Simulation summary

Formula  Symmetry  Case  Method  Remark  Result
monoclinic CoPtNi2Si4  Pm  -1% equibiaxial strain in (001)  DFT-PBEsol  -  cell volume per atom 12.3 Å³/atom
tetragonal NbOsCo3Cu3  P-4m2  -  SevenNet-l3i5 (machine-learned potential)  without LO-TO splitting  highest-frequency Γ mode without LO–TO splitting 237 1/cm
Ga2Al2P3As  Cm  +1.5% uniaxial strain along [001]  DFT-PBE  -  first-shell Ga bond distance (max.) 2.469 angstrom; strain averaged over the two transverse directions -0.326 %
tetragonal Ni5Zn2Al3  P4/mmm  +2% equibiaxial strain in (100)  rev-vdW-DF2  -  calculated band-gap energy 0.00 eV